Calculated properties

Formula & Space group & Case & Method & Electron affinity χ [eV] \\
\hline
ZnSbI & Cmcm & nanosheet, 2 layers & r2SCAN+rVV10 & 4.1 \\